DFT results

At the r2SCAN+rVV10 with HSE06 band edges level, AuSn(0001) (P6_3/mmc) deposited on KInTe2(100) (I4/mcm) (remark: this method failed a lab check: a barrier's change between two metals on one substrate) shows a φ_Bn of 0.337 eV and a φ_Bp of 1.27 eV. According to HSE06 + SOC, In0.9375Ga0.0625As0.9375Sb0.0625/Al0.5Ga0.5As0.375Sb0.625 on InP(001) has a CBO (Al0.5Ga0.5As0.375Sb0.625 relative to In0.9375Ga0.0625As0.9375Sb0.0625) of 1.23 eV, a VBO (In0.9375Ga0.0625As0.9375Sb0.0625 relative to Al0.5Ga0.5As0.375Sb0.625) of -0.0994 eV and a calculated band gap E_g of Al0.5Ga0.5As0.375Sb0.625 of 1.34 eV. At the r2SCAN+rVV10 with HSE06 band edges level, I41/amd HfSiO4(100) on R-3m Al4C3(0001) shows a VBO (HfSiO4 relative to Al4C3) of -4.93 eV and a CBO (HfSiO4 relative to Al4C3) of 0.219 eV. At the r2SCAN+rVV10 level, a film of YOF(0001) (R-3m) on Sr2TiO4(001) (I4/mmm) shows an interfacial work of separation of 0.433 J/m2, a minimum interfacial distance of 2.58 Å and a potential step due to the interface dipole of 0.288 eV. According to r2SCAN+rVV10 with HSE06 band edges, HfZrO4(110) (P-1) [baddeleyite (110)] grown on PrBr3(11-20) (P6_3/m) (remark: 4f levels left out) has a VBO (HfZrO4 relative to PrBr3) of 1.03 eV and a CBO (HfZrO4 relative to PrBr3) of 2.08 eV. At the r2SCAN+rVV10 level, a film of CsCl(110) (Pm-3m) on ZnCr2O4(110) (Fd-3m) shows an interfacial work of separation of 0.568 J/m2, a minimum interfacial distance of 2.39 Å and a potential step due to the interface dipole of -1.37 eV. At the r2SCAN+rVV10 level, a film of In(101) (I4/mmm) on CuAlO2(10-10) (P6_3/mmc) shows a minimum interfacial distance of 2.60 Å and a potential step due to the interface dipole of 0.264 eV. At the r2SCAN+rVV10 level, P63/mmc La(0001) on P63mc AlN(0001)B, fit 4 shows a minimum interfacial distance of 2.47 Å. According to r²SCAN, LiHf3Re2 (P-3m1, #164) has an atomic volume of 17.4 Å³/atom. According to r2SCAN+rVV10, a film of Ir2P(111) (Fm-3m) on CaF2(111) (Fm-3m) (remark: this method failed a lab check: work of separation) has an interfacial work of separation of 0.491 J/m2. At the r2SCAN+rVV10 with HSE06 band edges level, F-43m ZnSe(110) on Pnma CsPbBr3(010), fit 2 shows a VBO (ZnSe relative to CsPbBr3) of 0.00369 eV and a CBO (ZnSe relative to CsPbBr3) of 0.678 eV. At the r2SCAN+rVV10 level, Sc5Co2Bi (P4/mmm, #123) shows a net magnetization of 0.41 μB/atom.